Relaxed structures from a DFT study of these cases:
- an O vacancy with added H and OH near the interface of SiO2 on Si(001) (model 2)
- an O vacancy near the interface of SiO2 on Si(001) (model 2)

They can include metastable forms and reference structures, such as a clean host or a free molecule. Learned potentials proposed many of the starting structures, and made any amorphous part.

A periodic cell (H8O84Si167), relaxed in r2SCAN:
259
Lattice="12.1738 0 0 0 12.1738 0 0.0833 -0.0539 29.9199" pbc="T T T"
H 12.128 8.195 0.042
Si 9.072 6.962 0.188
Si 7.033 10.762 0.528
O 7.857 7.951 0.64
Si 4.106 5.257 0.661
Si 0.942 0.423 0.802
O 8.604 5.592 0.913
O 3.857 6.809 1.046
H 3.531 1.241 1.109
Si 10.06 3.022 1.067
Si 11.167 7.769 1.074
O 2.048 11.434 1.128
Si 4.916 1.771 1.209
Si 0.024 4.106 1.206
Si 10.914 11.659 1.24
Si 7.321 8.855 1.922
O 2.985 9.113 1.873
Si 6.151 0.066 2.202
Si 8.735 4.604 2.214
Si 1.136 2.347 2.285
Si 4.738 3.769 2.361
Si 12.055 6.08 2.446
Si 3.539 7.663 2.402
Si 10.996 9.67 2.447
Si 2.514 10.578 2.442
Si 9.923 1.165 2.463
Si 6.741 4.287 3.52
Si 5.59 8.015 3.488
Si 7.933 0.677 3.622
Si 9.035 9.203 3.604
Si 4.354 11.51 3.602
Si 2.957 3.017 3.67
Si 1.794 6.689 3.691
Si 10.274 5.471 3.804
Si 0.635 10.238 3.814
Si 11.648 1.825 3.86
Si 6.132 6.143 4.879
Si 3.678 1.176 4.966
Si 7.311 2.493 4.977
Si 2.391 4.852 5.038
Si 9.641 7.365 5.027
Si 4.94 9.727 5.001
Si 8.494 11.009 5.003
Si 10.972 3.669 5.142
Si 0.048 12.121 5.119
Si 1.221 8.446 5.154
Si 5.488 1.846 6.337
Si 4.292 5.497 6.29
Si 1.895 0.576 6.41
Si 9.114 3.049 6.413
Si 7.859 6.72 6.388
Si 11.501 7.905 6.419
Si 3.103 9.11 6.388
Si 6.705 10.376 6.389
Si 10.334 11.558 6.395
Si 0.616 4.284 6.473
Si 6.097 0.027 7.726
Si 4.883 3.68 7.698
Si 8.503 4.89 7.749
Si 3.68 7.288 7.728
Si 9.735 1.211 7.757
Si 1.247 2.412 7.761
Si 12.142 6.105 7.801
Si 7.285 8.549 7.751
Si 10.938 9.746 7.77
Si 2.487 10.932 7.768
Si 7.915 0.6 9.108
Si 11.582 1.794 9.115
Si 3.066 3.064 9.096
Si 6.69 4.265 9.107
Si 10.32 5.479 9.14
Si 1.832 6.735 9.104
Si 5.469 7.931 9.109
Si 9.109 9.14 9.115
Si 0.62 10.351 9.107
Si 4.299 11.587 9.114
Si 2.435 4.897 10.442
Si 3.667 1.232 10.469
Si 7.276 2.409 10.458
Si 10.943 3.621 10.456
Si 6.104 6.115 10.453
Si 9.727 7.335 10.476
Si 1.224 8.551 10.495
Si 4.892 9.766 10.477
Si 8.533 10.964 10.489
Si 12.193 12.149 10.511
Si 9.112 2.972 11.796
Si 0.595 4.287 11.785
Si 4.277 5.502 11.787
Si 7.914 6.738 11.834
Si 11.54 7.955 11.847
Si 3.053 9.213 11.834
Si 6.716 10.364 11.848
Si 1.861 0.619 11.854
Si 5.466 1.815 11.864
Si 10.366 11.511 11.884
Si 1.237 2.486 13.14
Si 8.485 4.829 13.07
Si 12.093 6.093 13.142
Si 3.697 7.358 13.1
Si 9.716 1.161 13.204
Si 4.862 3.685 13.173
Si 7.395 8.591 13.233
Si 6.036 12.138 13.24
Si 10.992 9.722 13.34
Si 2.464 10.997 13.292
Si 1.804 6.793 14.333
Si 11.586 1.852 14.457
Si 3.037 3.113 14.53
Si 6.72 4.258 14.497
Si 10.235 5.405 14.469
Si 5.523 7.972 14.476
Si 7.875 0.504 14.566
Si 0.653 10.426 14.701
Si 4.273 11.542 14.733
Si 9.185 9.099 14.769
Si 2.427 5.07 15.725
Si 7.378 2.421 15.812
Si 10.923 3.61 15.844
Si 6.288 6.185 15.773
Si 3.654 1.329 15.949
Si 1.34 8.49 15.884
Si 12.179 0.183 15.97
Si 9.355 7.001 15.965
Si 4.906 9.603 16.081
Si 8.518 10.968 16.12
O 7.777 6.61 16.445
H 0.092 8.031 16.557
Si 0.444 4.717 17.025
Si 4.185 6.084 16.992
Si 10.131 0.237 17.173
Si 5.554 2.013 17.184
Si 9.286 2.487 17.199
Si 1.764 1.045 17.313
Si 3.282 8.297 17.284
Si 6.774 10.003 17.509
Si 10.913 6.304 17.719
O 5.297 3.382 18.026
H 2.132 -0.009 18.291
O 6.018 0.914 18.288
Si 1.402 3.15 18.473
Si 4.266 4.465 18.646
O 10.015 5.281 18.643
O 8.839 2.884 18.739
O 11.4 7.524 18.698
O 10.49 10.003 18.789
O 3.026 8.596 18.885
O 2.86 3.718 18.958
H 9.195 5.633 19.01
Si 6.014 11.636 18.983
Si 7.324 8.458 19.33
Si 10.656 11.553 19.259
O 6.381 7.115 19.435
O 8.91 8.014 19.433
Si 10.449 8.559 19.486
O 4.529 11.383 19.593
O 0.542 2.939 19.822
O 12.168 11.806 19.819
O 4.901 4.982 20.043
O 7.05 11.634 20.223
Si 8.87 2.969 20.351
Si 3.006 8.369 20.493
O 9.661 11.867 20.505
Si 5.462 6.393 20.588
H 7.025 9.211 20.567
O 2.394 0.085 20.854
O 10.366 2.813 20.909
O 8.204 4.333 20.946
O 4.189 7.341 20.936
O 11.102 8.749 20.945
O 8.03 1.741 20.974
O 1.535 7.889 20.968
Si 3.703 11.304 20.977
Si 8.216 0.143 21.093
Si 0.81 -0.021 21.183
Si 11.936 2.76 21.209
O 3.27 9.774 21.228
Si 0.101 7.938 21.723
O 0.226 1.34 21.824
O 11.732 6.42 21.799
O 6.394 6.012 21.864
O 4.638 11.737 22.216
O 0.105 3.888 22.292
Si 7.336 4.748 22.271
O 0.661 10.984 22.263
H 8.111 11.894 22.487
O 6.481 3.456 22.744
Si 12.014 5.327 22.944
O 0.175 8.646 23.186
O 8.271 5.17 23.53
Si 0.068 10.227 23.544
O 1.165 5.81 23.711
Si 4.629 0.011 23.765
O 4.954 1.583 23.787
O 10.721 10.746 23.765
O 10.819 5.346 24.015
Si 6.103 2.655 24.098
O 3.165 11.891 24.387
Si 9.439 4.786 24.592
O 5.74 11.412 24.633
O 9.603 3.176 24.719
O 7.365 1.874 24.764
O 8.228 10.619 24.782
O 6.32 8.883 24.944
O 0.965 10.533 24.863
O 3.25 5.207 24.999
O 5.618 6.349 24.953
Si 9.746 11.094 25.01
O 5.513 3.737 25.134
O 9.677 0.537 25.204
Si 1.667 5.409 25.178
Si 8.856 1.921 25.41
Si 6.744 10.388 25.351
Si 4.752 5.097 25.508
Si 2.398 10.988 25.478
O 0.977 3.987 25.59
Si 6.048 7.605 25.876
O 3.304 9.707 25.875
O 9.179 5.457 26.046
O 1.309 6.624 26.194
O 10.343 10.191 26.207
O 2.921 2.475 26.533
Si 1.383 2.92 26.749
O 7.38 7.257 26.721
O 0.459 1.563 26.803
O 4.855 7.914 26.921
O 2.175 11.779 26.867
O 8.763 2.231 26.992
O 6.684 10.534 26.982
O 4.724 5.18 27.124
H 3.626 2.645 27.167
Si 8.276 6.028 27.261
Si 3.732 9.004 27.28
O 12.031 8.505 27.483
Si 1.105 7.435 27.583
Si 11.149 9.882 27.559
Si 0.921 0.242 27.658
O 7.303 4.82 27.756
O 12.035 11.212 27.846
O 2.433 8.304 27.936
O 5.426 2.928 28.076
O 1.147 3.701 28.129
O 5.508 0.302 28.25
Si 5.769 4.52 28.151
O 4.42 10.065 28.307
Si 5.837 10.875 28.351
O 9.29 0.161 28.472
Si 8.878 1.729 28.509
O 9.161 6.592 28.501
O 0.923 6.284 28.727
O 10.017 9.798 28.742
Si 5.865 1.682 29.03
O 1.288 0.759 29.152
O 7.461 1.828 29.276
Si 1.315 4.791 29.287
O 9.878 2.66 29.375
O 5.497 5.135 29.612
Si 9.4 11.105 29.563
O 2.886 4.723 29.741

A periodic cell (H8O84Si167, charge -1, net moment 1 μB), relaxed in r2SCAN:
259
Lattice="12.1738 0 0 0 12.1738 0 0.0833 -0.0539 29.9199" pbc="T T T"
H 12.136 8.2 0.044
Si 9.079 6.955 0.181
Si 7.033 10.757 0.536
O 7.866 7.942 0.642
Si 4.124 5.26 0.667
Si 0.948 0.418 0.812
O 8.62 5.581 0.904
O 3.894 6.815 1.047
H 3.54 1.244 1.116
Si 10.069 3.015 1.074
Si 11.176 7.763 1.073
O 2.06 11.432 1.129
Si 4.926 1.772 1.218
Si 0.034 4.098 1.212
Si 10.921 11.653 1.248
Si 7.334 8.848 1.927
O 3.008 9.113 1.87
Si 6.16 0.065 2.21
Si 8.75 4.603 2.216
Si 1.151 2.342 2.292
Si 4.753 3.771 2.368
Si 12.072 6.077 2.446
Si 3.562 7.664 2.405
Si 2.53 10.575 2.445
Si 9.936 1.161 2.471
Si 11.009 9.662 2.452
Si 6.758 4.288 3.526
Si 5.608 8.015 3.498
Si 7.946 0.674 3.628
Si 9.049 9.199 3.608
Si 4.367 11.509 3.611
Si 2.973 3.016 3.677
Si 1.815 6.687 3.69
Si 10.291 5.471 3.805
Si 0.654 10.231 3.816
Si 11.663 1.822 3.867
Si 6.152 6.143 4.889
Si 3.697 1.176 4.974
Si 7.33 2.493 4.982
Si 2.411 4.853 5.044
Si 9.661 7.362 5.032
Si 4.962 9.728 5.011
Si 8.513 11.006 5.008
Si 10.993 3.67 5.146
Si 0.07 12.116 5.12
Si 1.243 8.44 5.157
Si 5.51 1.846 6.345
Si 4.313 5.497 6.299
Si 1.914 0.573 6.416
Si 9.136 3.049 6.416
Si 7.881 6.719 6.396
Si 11.523 7.9 6.424
Si 3.125 9.104 6.395
Si 6.728 10.376 6.399
Si 10.358 11.552 6.394
Si 0.636 4.284 6.478
Si 6.125 0.031 7.736
Si 4.908 3.68 7.707
Si 3.703 7.285 7.743
Si 9.767 1.209 7.753
Si 1.271 2.413 7.766
Si 8.53 4.89 7.755
Si 12.165 6.104 7.812
Si 7.309 8.548 7.762
Si 10.961 9.742 7.773
Si 2.508 10.927 7.771
Si 7.956 0.599 9.108
Si 11.607 1.794 9.119
Si 3.092 3.065 9.102
Si 6.721 4.266 9.114
Si 1.853 6.735 9.119
Si 5.497 7.928 9.123
Si 9.137 9.136 9.123
Si 0.642 10.344 9.111
Si 4.321 11.583 9.113
Si 10.344 5.479 9.153
Si 3.691 1.228 10.466
Si 7.333 2.412 10.457
Si 10.976 3.621 10.467
Si 2.464 4.895 10.453
Si 6.138 6.111 10.47
Si 9.757 7.336 10.492
Si 1.24 8.552 10.512
Si 4.907 9.765 10.483
Si 8.566 10.964 10.494
Si 0.048 12.147 10.508
Si 5.519 1.796 11.829
Si 9.153 2.986 11.824
Si 0.623 4.29 11.799
Si 4.304 5.507 11.797
Si 3.071 9.214 11.847
Si 6.74 10.363 11.841
Si 1.888 0.605 11.856
Si 7.948 6.74 11.857
Si 11.561 7.95 11.876
Si 10.403 11.506 11.887
Si 1.269 2.475 13.135
Si 4.935 3.659 13.124
Si 8.556 4.853 13.12
Si 3.689 7.356 13.116
Si 9.762 1.156 13.21
Si 12.148 6.094 13.173
Si 7.399 8.6 13.239
Si 6.061 12.134 13.232
Si 2.454 10.986 13.315
Si 11.02 9.731 13.361
Si 1.812 6.839 14.399
Si 11.629 1.851 14.48
Si 3.122 3.071 14.468
Si 6.752 4.273 14.486
Si 10.309 5.446 14.545
Si 5.514 7.998 14.477
Si 7.905 0.502 14.555
Si 4.291 11.539 14.72
Si 9.184 9.129 14.767
Si 0.692 10.319 14.758
Si 2.576 5.033 15.615
Si 7.444 2.432 15.78
Si 6.27 6.2 15.758
Si 3.705 1.325 15.945
Si 11.005 3.631 15.885
Si 0.044 0.137 15.959
Si 9.327 7.06 15.972
Si 1.084 8.342 16.031
Si 4.853 9.614 16.096
Si 8.505 10.98 16.143
O 7.754 6.633 16.403
Si 0.749 4.458 16.919
Si 4.184 6.125 16.969
Si 5.609 2.097 17.148
Si 10.162 0.22 17.172
Si 9.337 2.511 17.201
Si 3.164 8.299 17.2
Si 1.843 0.887 17.331
Si 6.689 10.111 17.544
O 5.415 3.527 17.904
Si 10.485 6.804 18.028
H 2.232 11.892 18.165
H 11.794 7.427 18.296
O 6.034 1.092 18.351
O 10.568 5.192 18.366
Si 1.577 2.987 18.472
Si 4.318 4.496 18.603
O 8.834 3.002 18.707
O 3.021 8.575 18.838
O 10.243 9.919 18.947
O 3.03 3.568 18.964
Si 5.97 11.795 18.992
O 9.481 7.397 19.179
H 10.875 4.981 19.256
Si 10.599 11.482 19.252
Si 6.81 8.86 19.639
O 4.471 11.587 19.593
O 6.317 7.294 19.667
O 0.647 2.96 19.812
O 12.135 11.649 19.798
O 4.921 5.032 20.009
Si 9.706 8.776 19.964
O 7.017 11.782 20.234
Si 8.864 3.099 20.317
Si 2.907 8.398 20.433
H 5.78 9.536 20.45
O 8.208 9.109 20.492
O 9.668 11.945 20.507
Si 5.353 6.438 20.667
O 10.415 3.118 20.778
O 2.305 0.133 20.868
O 1.377 8.023 20.852
Si 3.63 11.363 20.947
O 8.142 1.834 21
O 8.13 4.406 20.955
O 4 7.305 20.984
Si 8.227 0.225 21.09
Si 11.949 2.8 21.144
O 10.867 8.692 21.08
O 3.205 9.821 21.133
Si 0.721 12.125 21.153
O 12.212 1.311 21.71
O 11.76 6.381 21.747
Si 12.168 7.949 21.692
O 6.237 5.99 21.966
O 4.554 11.739 22.219
O 0.171 3.855 22.294
Si 7.254 4.76 22.286
O 0.615 11.01 22.297
H 8.106 11.979 22.485
O 6.462 3.42 22.752
Si 12.013 5.299 22.915
O 0.149 8.63 23.168
O 8.199 5.174 23.55
Si 12.213 10.204 23.552
O 1.123 5.814 23.731
Si 4.58 -0.001 23.765
O 4.916 1.57 23.809
O 10.69 10.714 23.785
O 10.771 5.31 23.933
Si 6.071 2.639 24.109
O 3.124 11.881 24.408
Si 9.401 4.779 24.564
O 5.701 11.393 24.617
O 9.558 3.168 24.704
O 7.325 1.859 24.799
O 8.195 10.614 24.788
O 6.289 8.875 24.948
O 0.941 10.488 24.877
O 3.218 5.202 25.012
O 5.583 6.347 24.969
Si 9.714 11.083 25.019
O 5.48 3.733 25.134
O 9.65 0.528 25.204
Si 1.635 5.41 25.191
Si 6.708 10.383 25.346
Si 8.828 1.913 25.413
Si 4.722 5.091 25.514
Si 2.368 10.963 25.489
O 0.946 3.988 25.609
Si 6.03 7.599 25.885
O 3.29 9.693 25.891
O 9.186 5.459 26.027
O 1.286 6.628 26.204
O 10.306 10.188 26.227
O 2.906 2.461 26.509
O 7.375 7.252 26.71
O 0.445 1.562 26.817
Si 1.375 2.914 26.755
O 4.851 7.911 26.948
O 2.144 11.758 26.877
O 8.77 2.228 26.997
O 6.652 10.533 26.978
H 3.619 2.626 27.136
O 4.702 5.168 27.131
Si 8.275 6.022 27.244
Si 3.722 8.999 27.299
O 12.017 8.506 27.493
Si 1.089 7.434 27.597
Si 11.127 9.879 27.571
Si 0.901 0.236 27.669
O 7.295 4.815 27.728
O 12.006 11.213 27.854
O 2.421 8.297 27.952
O 5.425 2.919 28.071
O 1.179 3.692 28.141
Si 5.764 4.511 28.144
O 5.501 0.299 28.261
O 4.405 10.065 28.323
Si 5.826 10.871 28.36
O 9.288 0.157 28.481
Si 8.88 1.726 28.514
O 9.155 6.583 28.491
O 0.912 6.274 28.731
O 10.003 9.79 28.76
Si 5.864 1.68 29.036
O 1.282 0.752 29.159
O 7.461 1.828 29.275
Si 1.324 4.787 29.299
O 9.881 2.655 29.379
O 5.508 5.126 29.608
Si 9.395 11.104 29.579
O 2.894 4.741 29.754

A periodic cell (H8O84Si167), relaxed in r2SCAN:
259
Lattice="12.1738 0 0 0 12.1738 0 0.0833 -0.0539 29.9199" pbc="T T T"
H 12.119 8.178 0.054
Si 9.064 6.947 0.201
Si 7.022 10.744 0.539
Si 4.104 5.243 0.664
O 7.847 7.93 0.658
Si 0.928 0.404 0.817
O 8.6 5.57 0.916
H 3.52 1.229 1.11
Si 10.054 3.006 1.085
O 3.854 6.793 1.053
Si 11.158 7.753 1.088
O 2.037 11.418 1.142
Si 4.906 1.756 1.215
Si 0.017 4.094 1.219
Si 10.902 11.64 1.257
Si 7.309 8.838 1.936
O 2.977 9.096 1.882
Si 6.138 0.049 2.211
Si 8.726 4.59 2.224
Si 1.124 2.331 2.297
Si 4.729 3.755 2.367
Si 3.532 7.645 2.41
Si 9.909 1.148 2.476
Si 12.046 6.066 2.461
Si 10.985 9.651 2.463
Si 2.505 10.559 2.454
Si 6.731 4.272 3.53
Si 5.579 7.997 3.502
Si 7.919 0.66 3.633
Si 9.022 9.186 3.618
Si 4.343 11.493 3.613
Si 2.948 3.002 3.677
Si 1.787 6.673 3.701
Si 10.262 5.458 3.816
Si 0.626 10.219 3.826
Si 11.633 1.811 3.87
Si 6.121 6.125 4.895
Si 3.666 1.16 4.973
Si 7.297 2.477 4.987
Si 2.382 4.835 5.047
Si 9.628 7.348 5.042
Si 4.928 9.71 5.014
Si 8.479 10.992 5.016
Si 0.034 12.105 5.123
Si 10.959 3.655 5.153
Si 1.211 8.426 5.166
Si 5.475 1.827 6.348
Si 4.281 5.477 6.305
Si 1.878 0.564 6.411
Si 9.099 3.035 6.423
Si 7.847 6.704 6.405
Si 11.49 7.885 6.431
Si 3.092 9.091 6.401
Si 6.692 10.358 6.405
Si 10.323 11.539 6.401
Si 0.605 4.27 6.48
Si 6.082 0.011 7.739
Si 4.87 3.657 7.714
Si 3.668 7.267 7.743
Si 9.728 1.195 7.758
Si 1.237 2.4 7.766
Si 8.487 4.872 7.766
Si 12.131 6.086 7.816
Si 7.27 8.531 7.771
Si 10.924 9.727 7.779
Si 2.463 10.921 7.765
Si 7.912 0.585 9.109
Si 11.572 1.783 9.116
Si 3.052 3.042 9.113
Si 6.674 4.245 9.126
Si 1.821 6.712 9.12
Si 5.453 7.912 9.13
Si 9.099 9.124 9.131
Si 0.606 10.332 9.112
Si 4.266 11.577 9.11
Si 10.308 5.458 9.155
Si 3.654 1.21 10.488
Si 7.285 2.388 10.468
Si 10.934 3.6 10.47
Si 2.425 4.874 10.462
Si 6.079 6.091 10.48
Si 9.712 7.314 10.489
Si 1.208 8.533 10.503
Si 4.839 9.757 10.47
Si 8.522 10.956 10.497
Si 12.185 12.139 10.504
Si 9.11 2.961 11.825
Si 0.586 4.255 11.801
Si 4.252 5.481 11.829
Si 7.895 6.718 11.846
Si 6.66 10.38 11.806
Si 1.845 0.576 11.87
Si 5.476 1.79 11.86
Si 11.529 7.936 11.853
Si 3.025 9.182 11.861
Si 10.364 11.526 11.881
Si 8.496 4.823 13.108
Si 12.095 6.072 13.147
Si 9.726 1.157 13.243
Si 1.239 2.445 13.151
Si 4.901 3.649 13.176
Si 3.642 7.332 13.155
Si 7.287 8.603 13.16
Si 10.973 9.727 13.311
Si 2.425 10.953 13.329
Si 6.026 12.125 13.253
Si 1.764 6.719 14.417
Si 11.607 1.848 14.512
Si 3.089 3.011 14.499
Si 6.732 4.264 14.536
Si 10.255 5.431 14.5
Si 5.484 7.952 14.499
Si 7.862 0.516 14.592
Si 9.057 9.193 14.605
Si 0.613 10.342 14.746
Si 4.264 11.491 14.742
Si 2.559 4.95 15.684
Si 7.41 2.437 15.848
Si 6.318 6.203 15.813
Si 9.321 7.163 15.772
Si 10.99 3.668 15.88
Si 12.152 0.127 16.011
Si 3.675 1.26 15.973
Si 1.155 8.354 15.999
Si 4.84 9.556 16.114
Si 8.469 10.969 16.135
O 7.828 6.692 16.42
H 10.813 9.543 16.904
Si 0.732 4.409 17.039
Si 4.207 6.006 17.049
Si 11.159 8.087 16.997
Si 10.1 0.236 17.246
Si 5.587 1.976 17.2
Si 9.355 2.578 17.206
Si 3.203 8.204 17.309
Si 1.826 0.766 17.36
Si 6.732 9.941 17.536
O 0.53 5.815 17.908
O 5.365 3.338 18.066
H 2.213 11.745 18.154
O 6.043 0.849 18.273
Si 1.52 2.826 18.522
H 12.076 5.884 18.634
O 11.103 7.765 18.623
O 9.104 3.33 18.671
Si 4.268 4.345 18.706
O 3.018 8.521 18.916
O 2.945 3.459 19.035
Si 6.031 11.595 19.015
O 9.952 10.083 19.198
Si 7.139 8.396 19.404
Si 10.504 11.59 19.396
O 6.175 7.071 19.474
O 4.542 11.367 19.628
O 8.681 7.898 19.671
Si 10.155 8.562 19.665
O 0.508 2.854 19.8
O 12.078 11.636 19.848
O 4.836 4.88 20.124
O 7.091 11.656 20.247
Si 8.904 3.169 20.273
Si 2.942 8.314 20.522
O 7.908 1.937 20.568
H 6.732 9.207 20.576
O 9.668 0.02 20.652
Si 5.339 6.315 20.662
O 2.332 -0.008 20.81
O 1.43 7.93 20.948
Si 8.142 0.41 21.041
O 10.335 2.86 20.955
O 8.254 4.469 20.994
O 4.035 7.218 21.026
Si 3.672 11.255 20.98
O 10.951 8.613 21.056
Si 11.915 2.691 21.206
O 3.28 9.715 21.237
Si 0.756 12.046 21.178
O 0.159 1.243 21.789
O 11.761 6.316 21.781
Si 12.206 7.871 21.759
O 6.304 5.973 21.927
O 4.57 11.727 22.23
O 0.154 3.794 22.297
Si 7.337 4.772 22.311
O 0.654 10.898 22.286
H 7.959 0.252 22.486
O 6.579 3.403 22.757
Si 12.03 5.233 22.942
O 0.126 8.572 23.227
O 8.241 5.216 23.587
Si 12.225 10.159 23.575
O 1.161 5.753 23.718
Si 4.597 0.006 23.775
O 4.953 1.574 23.773
O 10.715 10.712 23.789
O 10.816 5.268 23.99
Si 6.114 2.63 24.104
O 3.138 11.899 24.417
Si 9.428 4.772 24.605
O 5.71 11.395 24.63
O 9.547 3.157 24.716
O 7.333 1.827 24.824
O 8.207 10.628 24.769
O 6.318 8.874 24.949
O 0.965 10.473 24.881
O 3.242 5.187 25.022
O 5.601 6.348 24.952
Si 9.729 11.077 25.022
O 5.511 3.736 25.105
O 9.674 0.521 25.22
Si 1.659 5.381 25.195
Si 6.726 10.384 25.348
Si 8.838 1.896 25.433
Si 4.751 5.088 25.507
Si 2.388 10.962 25.493
O 0.974 3.959 25.612
Si 6.05 7.594 25.879
O 3.319 9.694 25.878
O 9.216 5.442 26.069
O 1.287 6.604 26.194
O 10.306 10.165 26.224
O 2.914 2.439 26.571
O 7.389 7.234 26.708
O 0.452 1.539 26.816
Si 1.377 2.893 26.774
O 4.866 7.902 26.937
O 2.152 11.738 26.888
O 8.773 2.217 27.013
O 6.673 10.53 26.98
O 4.737 5.162 27.123
H 3.625 2.648 27.186
Si 8.287 6.015 27.267
Si 3.735 8.988 27.285
O 12.019 8.489 27.491
Si 1.095 7.419 27.585
Si 11.127 9.86 27.571
Si 0.903 0.216 27.673
O 7.313 4.807 27.761
O 2.428 8.286 27.926
O 12.006 11.194 27.853
O 5.435 2.915 28.079
O 1.133 3.679 28.149
Si 5.778 4.506 28.156
O 5.503 0.29 28.26
O 4.415 10.05 28.316
Si 5.831 10.862 28.355
O 9.283 0.141 28.489
Si 8.877 1.71 28.529
O 9.157 6.589 28.512
O 0.92 6.269 28.73
O 10.002 9.774 28.761
Si 5.863 1.669 29.039
O 1.27 0.735 29.166
O 7.458 1.81 29.292
Si 1.309 4.778 29.299
O 9.877 2.641 29.393
O 5.496 5.122 29.615
Si 9.389 11.084 29.58
O 2.883 4.711 29.743
